DFT results

With SevenNet-0 (machine-learned potential), we obtain for Cu2 Sn1 Te3 (space group Imm2) a formation energy of -0.17 eV per atom. Measurements on Cu2 Sn1 Te3 (phase not stated) find a formation enthalpy of -118.7 kJ/mol (298 K, EMF).

With hybrid DFT (HSE06), we obtain for Al2 In4 P1 Sb5 (space group P3m1) (remark: doubtful: it includes the strain energy of another functional's geometry) a formation energy of -0.20 eV per atom.

Calculations on Ge1 Pt1 Si1 Ti1 (space group Pmn21) with DFT (r2SCAN) yield a formation energy of -0.58 eV per atom.

Calculations on SrCoO6I (space group P312) with DFT (r2SCAN) yield a formation energy of -1.44 eV per atom.

With optB86b-vdW, we obtain for MgCd3S2Se2 (space group R3m) a formation energy of -0.81 eV per atom.

With DFT (r2SCAN), we obtain for C1 Sn9 (space group R3m) a formation energy of 0.39 eV per atom.

Calculations on Mo2 Ti1 (space group Fd-3m) with MACE-MPA-0 (machine-learned potential) yield a formation energy of 0.02 eV per atom.

With DFT-PBEsol, we obtain for Ag1 Te2 Y1 (space group P-3m1) a formation energy of -0.90 eV per atom.